(111)-oriented Si slab terminated with one H per top atom and then given 0.9 Br-for-H substitutions per nm², recoil ejection of Br from the surface, Br knocked outward at 0° to the surface normal, no atom higher, 1 Br-Si bond to the substrate, 1.15 nm² supercell at 0 K by HSE06 on r²SCAN geometries (remark: the same calculation in r2SCAN missed its lab check on differences between elements' cohesive energies) → rigid dissociation energy for loss of neutral Br (no atoms relaxed) 3.63 eV